Computed values

Calculations on BiBr3 (bismuth(III) bromide) in R-3c with Meep, on r²SCAN with the gap of HSE06 yield a polarization extinction ratio (PER) of the wire grid at 248 nm of 29.4 dB and a WGP transmission T (λ = 248 nm) of 45 %.
With r2SCAN, we obtain for HgSr2SbO6 in Fm-3m a heat of formation of -1.82 eV/atom.
Calculations on Ti7O9N2 in C2/m with r2SCAN yield a G of 90 GPa and an elastic modulus of 231 GPa.
With r2SCAN, we obtain for Ga2Ni3Si in P6/mmm a V/N of 13.5 Å³/atom.